trigonal Ca2F5HOSr (P3m1) by r2SCAN meta-GGA => volume 13.3 Å³ per atom
tetragonal As12Ga14InSb3 (I-4) by r²SCAN+rVV10 => binding energy of a hydrogen-like donor 3.0 meV, orbital radius of a hydrogen-like donor 165.7 Å, static permittivity that screens a point charge 14.3
HgOS (P63) by HSEsol => volume 18.6 Å³ per atom
NaSc8HfW3C9F6 (Cm) by r2SCAN meta-GGA => volume 12.8 Å³ per atom
Ti3BO (Pmn21), (010) surface by r2SCAN meta-GGA => surface energy 2.44 J/m²
tetragonal Hf2Pt2Ru4Zr3 (I4/mmm) by r2SCAN meta-GGA => formation energy -0.85 eV per atom
bixbyite Lu2O3 by r2SCAN meta-GGA => bulk modulus 163 GPa; vs measured: bulk modulus 139.74 GPa (Mn2O3 type, polycrystal, 293 K, adiabatic, 96% dense, resonance)
triclinic Ca4O9V2 (001) surface (P-1) by r²SCAN+U => surface energy 0.56 J/m²
orthorhombic CaCl3Rb (Pnma) by r²SCAN+rVV10 => volume 29.4 Å³ per atom
Ag3NbS4 (P-43m) by r2SCAN meta-GGA => density 4.08 g/cm³, energy above competing phases -20 meV/atom, cohesive energy 3.92 eV/atom
monoclinic BiC2Hf3Pb (P2/m) by r2SCAN meta-GGA => magnetic moment 0.00 μB per atom
triclinic O15PoW4 (P-1) by r²SCAN+U => volume 13.0 Å³ per atom
rhombohedral Br12LiRhSc6 (R-3) by r2SCAN meta-GGA => largest atomic moment 0.18 μB, magnetisation 0.00 T, lead of parallel spins over the best other order -3 meV per magnetic atom
cubic Au7Nb (Fm-3m) by r2SCAN meta-GGA => bulk modulus 154 GPa
tetragonal GeMn4Pb (P4/nmm) by r2SCAN meta-GGA => magnetic moment 0.12 μB per atom
monoclinic Er2La4O9 (C2/m), hydrogen at an interstitial site by the study of a defect (r²SCAN, against HSE06's band edges) => defect's formation energy in mid-gap, under the growth that favours it 0.44 eV